Computed values

short-circuited Ru(0001)/Hf$_{0.5}$Zr$_{0.5}$O$_{2}$(111)/Ru(0001) capacitor with a polar Pca2_1 film, 6 cation planes thick, ordered alloy, at +1% biaxial strain, hcp Ru strained to fit the film, abrupt single-domain model, polarization counted from cubic fluorite by TASK on r2SCAN+rVV10 geometries (remark: not checked against measurements) => out-of-plane internal field E$_{int}$ in the film (positive if parallel to the polarization) 1.4 MV/cm
Pca2_1 Hf$_{0.5}$Zr$_{0.5}$O$_{2}$(001) ferroelectric capacitor with W(001) electrodes under short-circuit boundary conditions, single-domain ordered-alloy slab with 8 cation planes, bcc tungsten strained to fit it, atomically abrupt interfaces, polarization measured from the cubic fluorite structure by PBEsol on r2SCAN+rVV10 geometries (remark: not checked against measurements; the electrode is strained by up to 5.2%) => out-of-plane internal field E$_{int}$ in the film (positive if parallel to the polarization) 1.1 MV/cm
shorted parallel-plate capacitor made of (0001)-oriented WZ Al$_{0.67}$Sc$_{0.33}$N and (001)-oriented, rhodium-terminated RhAl electrodes, thickness 8 cation layers, zigzag-chain ordering of the minority cation, RhAl in the CsCl structure strained to the film's in-plane lattice, single domain, abrupt interfaces by RPBE on r2SCAN+rVV10 geometries (remark: not checked against measurements; the electrode is strained by up to 5.3%) => out-of-plane internal field E$_{int}$ in the film (positive if parallel to the polarization) -5.0 MV/cm
shorted parallel-plate capacitor made of (0001)-oriented WZ Al$_{0.75}$Y$_{0.25}$N and (111)-oriented, silicon-terminated CoSi$_{2}$ electrodes, 8 cation planes thick, ordered alloy with zigzag chains of the rarer cation, fluorite-type CoSi2 strained to fit the film, abrupt single-domain model by PBEsol on r2SCAN+rVV10 geometries (remark: not checked against measurements; an electrode reconstructed) => out-of-plane internal field E$_{int}$ in the film (positive if parallel to the polarization) 2.8 MV/cm